Task: estimate the HSE06-D3(BJ)//r2SCAN+rVV10 result for the reaction O-H* + O-Ta(OH)4* → (O)2Ta(OH)3* + H2O (condensation; following O-H* + TaCl5 → O-TaCl4* + HCl and then O-TaCl4* + H2O → O-TaCl3(OH)* + HCl and then O-TaCl3(OH)* + H2O → O-TaCl2(OH)2* + HCl and then O-TaCl2(OH)2* + H2O → O-TaCl(OH)3* + HCl and then O-TaCl(OH)3* + H2O → O-Ta(OH)4* + HCl; the grafted Ta is bonded to one O and two OH of the surface) on hydroxylated α-Al2O3(0001), with 15.3 bridging OH per nm² (1.37 nm² cell) (remark: not checked against measurements).
Answer: energy of reaction including desorption of the gaseous product 0.68 eV, reaction energy, separated-product limit, at the best site found 0.36 eV, surface reaction energy before desorption of the gaseous product 0.42 eV and E$_{des}$ of the gas-phase product 0.25 eV